Computed values

At the PET-OMAD-S (machine-learned potential) level, YSc2AlGa2N6 (Pmm2) shows a heat of formation of -1.17 eV per atom.

At the PBE+D3(BJ) level, a sheet of α-SnO (P4/nmm) (3 layers) shows an energy of cleavage of 0.58 J m⁻².

According to PBEsol, the (010) surface of Ti2TaMo3 (Cmmm) (6.9 Å film) has a surface energy σ of 2.56 J m⁻².

According to r²SCAN, a two-dimensional crystal of MgSn2GeO4 has a heat of formation of -1.54 eV per atom.

According to LDA, the alpha-cristobalite SiO2(001) surface (5.1 Å thin film) has an avg. NN distance rNN of 1.561 angstrom, a vertical distance between the film's topmost and bottommost nuclei of 3.616 angstrom and a closest atom–atom distance of 1.515 angstrom.

According to PBEsol, a neutral As-site vacancy (VAs) in trigonal In3PAsSb (P3m1, no. 156) (24-atom host supercell, chemical potentials taken from the elemental phases) (remark: doubtful) has a defect formation energy of 1.90 eV.

At the PBE level, the tetragonal Li3PS4(100) surface (I-42m, no. 121) (5.6 Å thin film) shows a calculated VBM–CBM gap of 2.68 eV.

According to PBEsol, the trigonal Al2Cu(10-10) surface (P-3m1, no. 164) (9.8 Å thin film) has a surface energy σ of 1.22 J m⁻².

According to PBEsol, the brookite TiO2(010) surface (Pbca, no. 61) (13.8 Å thin film) has a calculated smallest valence-to-conduction band gap at the same k-point of 2.309 eV. As measured, bulk TiO2 (brookite, Pbca) has a band gap of 3.3 eV.

At the SevenNet-0 (machine-learned potential) level, a neutral As vacancy in B2AsSb (R3m) (28-atom cell, from the pure elements) shows a defect formation energy of 4.04 eV.

At the MEAM (force field) level, the L12 FePd3(111) surface (6.7 Å thin film) shows a surface energy σ of 1.78 J m⁻².

According to MACE-MPA-0 (machine-learned potential), cubic Yb4S3O (Pm-3m, no. 221) has a heat of formation of -2.26 eV per atom.

At the r²SCAN level, the trigonal CdHgTe2(11-20) surface (P3m1, no. 156) (4.6 Å thin film) shows a surface energy σ of 0.16 J m⁻².

At the PET-OMat-S+D3(BJ) (machine-learned potential) level, a Br atom occupying a Se lattice site (BrSe) (site 1 of 4) in monoclinic Mo4Se4TeS3 (Cm, no. 8) (1 out of 8) shows a substitutional energy of 0.50 eV.

According to PBE+D3(BJ), a neutral Se vacancy (site 2 of 3) in W4S5Se3 (P3m1) (36-atom cell) has a mean outward displacement of first-shell atoms from the defect site of -0.058 angstrom and a largest host-atom relaxation distance of 0.067 angstrom.

At the MACE-MPA-0 (machine-learned potential) level, the (110) surface of CeS (Fm-3m) (11.9 Å film) shows a surface energy σ of 1.09 J m⁻².